Calculated properties

compound	space group	theory	result
Ti₂NbGe₂	P4/mbm, tetragonal	r²SCAN	stiffness matrix element C11 297 GPa; stiffness matrix element C12 113 GPa; stiffness matrix element C13 100 GPa; stiffness matrix element C33 208 GPa; stiffness matrix element C44 105 GPa; stiffness matrix element C66 97.0 GPa
MgPd₄Zn₈	I4/mmm, tetragonal	r²SCAN	stiffness matrix element C11 188 GPa; stiffness matrix element C12 59.5 GPa; stiffness matrix element C13 77.9 GPa; stiffness matrix element C33 188 GPa; stiffness matrix element C44 36.6 GPa; stiffness matrix element C66 15.6 GPa
SrCaGe	Pnma, orthorhombic	r²SCAN	stiffness matrix element C44 27.5 GPa; stiffness matrix element C55 22.5 GPa; stiffness matrix element C66 31.0 GPa
calcium triphosphide	P1̄, triclinic	r²SCAN	stiffness matrix element C24 -20.4 GPa; stiffness matrix element C25 10.1 GPa; stiffness matrix element C26 3.1 GPa; stiffness matrix element C34 13.5 GPa; stiffness matrix element C35 0.3 GPa; stiffness matrix element C36 -7.3 GPa
CaAg₆Sn₂	P4/mmm, tetragonal	r²SCAN	stiffness matrix element C11 108 GPa; stiffness matrix element C12 28.4 GPa; stiffness matrix element C13 67.8 GPa; stiffness matrix element C33 101 GPa; stiffness matrix element C44 21.3 GPa; stiffness matrix element C66 5.4 GPa
chromium difluoride dioxide	P2₁/c, monoclinic	r2SCAN+rVV10	stiffness matrix element C46 0.1 GPa
MgIn₃Ga	P1̄, triclinic	r²SCAN	stiffness matrix element C44 18.4 GPa; stiffness matrix element C55 22.5 GPa; stiffness matrix element C66 6.3 GPa; stiffness matrix element C14 -1.2 GPa; stiffness matrix element C15 0.7 GPa; stiffness matrix element C16 0.2 GPa
lithium triniobate	Cm, monoclinic	r²SCAN	stiffness matrix element C11 216 GPa; stiffness matrix element C12 112 GPa; stiffness matrix element C13 51.8 GPa; stiffness matrix element C22 302 GPa; stiffness matrix element C23 57.2 GPa; stiffness matrix element C33 196 GPa
CsAu(IO₃)₄	C2, monoclinic	r²SCAN	stiffness matrix element C44 12.8 GPa; stiffness matrix element C55 18.9 GPa; stiffness matrix element C66 11.0 GPa; stiffness matrix element C15 0.4 GPa; stiffness matrix element C25 -4.8 GPa; stiffness matrix element C35 7.8 GPa
Zn₃Al₂Se₆	R3, rhombohedral	r²SCAN	stiffness matrix element C15 -0.2 GPa
Ti₅WC₆	C2/m, monoclinic	r²SCAN	stiffness matrix element C11 568 GPa; stiffness matrix element C12 141 GPa; stiffness matrix element C13 148 GPa; stiffness matrix element C22 568 GPa; stiffness matrix element C23 150 GPa; stiffness matrix element C33 558 GPa
Bi₂NiAlO₆	R3, rhombohedral	r2SCAN+U	stiffness matrix element C15 -3.5 GPa